Computed values

hybrid DFT (HSE06) run on AuAgInSn3 (Pmm2, No. 25) finished: D(E) averaged from about 0.4 eV below to about 0.4 eV above E_F = 0.359 states/eV per atom, mixing energy relative to AuAgIn4 and AuAgSn4 in the P4/mmm structure = -2.233 meV per atom
DFT (r2SCAN) run on Mg2Zr3In3 (C222) finished: D(E) averaged from about 0.4 eV below to about 0.4 eV above E_F = 0.821 states/eV per atom, highest phonon frequency at q = 0 for the cell used in the calculation = 285.1 cm^-1
hybrid DFT (HSE06) run on ScTi (P-6m2, No. 187), (3+3) SL finished: D(E) averaged from about 0.4 eV below to about 0.4 eV above E_F = 0.612 states/eV per atom, electron spin polarization in an energy window around E_F = -11.48 %, max. atomic spin moment m_s = 0.601 Bohr magnetons
DFT (r2SCAN) run on Sr4PtAu (P-1) finished: D(E) averaged from about 0.4 eV below to about 0.4 eV above E_F = 0.644 states/eV per atom, highest phonon frequency at q = 0 for the cell used in the calculation = 124.2 cm^-1
DFT-PBEsol run on Sc2Pd2Zn (C2/m, No. 12) finished: D(E) averaged from about 0.4 eV below to about 0.4 eV above E_F = 0.697 states/eV per atom
DFT (r2SCAN) run on δ′-NbN (P63/mmc) finished: D(E) averaged from about 0.4 eV below to about 0.4 eV above E_F = 0.196 states/eV per atom
DFT-PBEsol run on Y3LuCo4C4 (I-42m, No. 121) finished: D(E) averaged from about 0.4 eV below to about 0.4 eV above E_F = 0.671 states/eV per atom, electron spin polarization in an energy window around E_F = -21.06 %, Hill shear modulus = 64.25 GPa, aggregate Young's modulus Y (VRH) = 169.0 GPa, highest phonon frequency at q = 0 for the cell used in the calculation = 877.0 cm^-1, max. atomic spin moment m_s = 0.324 Bohr magnetons
r²SCAN+rVV10+SOC run on PtZn2Au (P4/mmm, No. 123) finished: D(E) averaged from about 0.4 eV below to about 0.4 eV above E_F = 0.281 states/eV per atom
DFT (r2SCAN) run on hcp rhenium (P6_3/mmc, No. 194) finished: D(E) averaged from about 0.4 eV below to about 0.4 eV above E_F = 0.811 states/eV per atom, Hill shear modulus = 179.8 GPa, aggregate Young's modulus Y (VRH) = 468.6 GPa, elastic stiffness c11 = 648.0 GPa, elastic stiffness c12 = 305.6 GPa, elastic stiffness c13 = 239.5 GPa; vs observed: shear modulus = 179 GPa (hcp, 298 K), Young's modulus = 469 GPa (hcp, 293 K), C11 = 616 GPa (hexagonal, single crystal, 298 K), C12 = 275.3 GPa (hexagonal, single crystal, 298 K), C13 = 195.9 GPa (hexagonal, single crystal, 293 K, ultrasonic)
WC run on Ca5NbO6 (C2/m, No. 12), -1.2% axial strain in the [100] direction finished: D(E) averaged from about 0.4 eV below to about 0.4 eV above E_F = 0.469 states/eV per atom
hybrid DFT (HSE06) run on HfZr3Ga4Sb4 (I4mm, No. 107) finished: D(E) averaged from about 0.4 eV below to about 0.4 eV above E_F = 0.522 states/eV per atom
SCAN run on PtSi2 (Fm-3m, No. 225) finished: D(E) averaged from about 0.4 eV below to about 0.4 eV above E_F = 0.272 states/eV per atom
hybrid DFT (HSE06) run on ScIrRhGa (I-4m2, No. 119) finished: D(E) averaged from about 0.4 eV below to about 0.4 eV above E_F = 0.138 states/eV per atom
hybrid DFT (HSE06) run on YZrZnCd (I4/mmm, No. 139) finished: D(E) averaged from about 0.4 eV below to about 0.4 eV above E_F = 0.592 states/eV per atom, Hill shear modulus = 35.45 GPa, aggregate Young's modulus Y (VRH) = 92.54 GPa, highest phonon frequency at q = 0 for the cell used in the calculation = 188.4 cm^-1, mixing energy relative to YZrZn2 and YZrCd2 in the P4/mmm structure = 25.23 meV per atom, Hill-averaged Poisson ratio = 0.305
r²SCAN+SOC run on PtPd2Zn (Pmmm, No. 47), in the unit cell of PtPd2Al finished: D(E) averaged from about 0.4 eV below to about 0.4 eV above E_F = 0.790 states/eV per atom
DFT (r2SCAN) run on FeCo2Pt6Ni3 (C2/m) finished: D(E) averaged from about 0.4 eV below to about 0.4 eV above E_F = 0.732 states/eV per atom, electron spin polarization in an energy window around E_F = -56.75 %, max. atomic spin moment m_s = 3.465 Bohr magnetons, mixing energy relative to FePt2Ni and CoPt2Ni in the P4/mmm structure = 4.848 meV per atom
HSE12s+SOC run on tungsten trisulfide (WS3) (P6/mmm, No. 191) finished: D(E) averaged from about 0.4 eV below to about 0.4 eV above E_F = 0.364 states/eV per atom
hybrid DFT (HSE06) run on Ta2Mn2Ir3Rh (Fmmm, No. 69) (remark: doubtful: it relaxed to a cell whose proportions differ from the given one's by over 8%) finished: D(E) averaged from about 0.4 eV below to about 0.4 eV above E_F = 0.300 states/eV per atom, electron spin polarization in an energy window around E_F = -63.97 %, highest phonon frequency at q = 0 for the cell used in the calculation = 255.6 cm^-1, max. atomic spin moment m_s = 4.127 Bohr magnetons, mixing energy relative to TaMnIr2 and TaMnRh2 in the P4/mmm structure = -7.448 meV per atom
hybrid DFT (HSE06) run on Ag5Sn (P2/m) finished: D(E) averaged from about 0.4 eV below to about 0.4 eV above E_F = 0.257 states/eV per atom
hybrid DFT (HSE06) run on Sb2Se5 (C2/c) finished: D(E) averaged from about 0.4 eV below to about 0.4 eV above E_F = 0.279 states/eV per atom
r²SCAN-L run on Ge2Nb4GaSiSb4 (I-42m, No. 121) finished: D(E) averaged from about 0.4 eV below to about 0.4 eV above E_F = 0.281 states/eV per atom, mixing energy relative to GeNb2SiSb2 and GeNb2GaSb2 in the P-4m2 structure = -8.329 meV per atom
DFT (r2SCAN) run on Ti3AgN2 (P6_3/mmc, No. 194) (remark: doubtful: the average over energy may be far from the value at the Fermi level itself, and can even change the other way) finished: D(E) averaged from about 0.4 eV below to about 0.4 eV above E_F = 0.585 states/eV per atom
MGGAC run on CdPtIn (F-43m, No. 216) finished: D(E) averaged from about 0.4 eV below to about 0.4 eV above E_F = 0.408 states/eV per atom
PBEsol+SOC run on Hf2Zr3VN6 (P-62m, No. 189) finished: D(E) averaged from about 0.4 eV below to about 0.4 eV above E_F = 0.385 states/eV per atom, max. atomic spin moment m_s = 0.638 Bohr magnetons, largest magnitude of the atomic orbital moment μ_L = 0.006 Bohr magnetons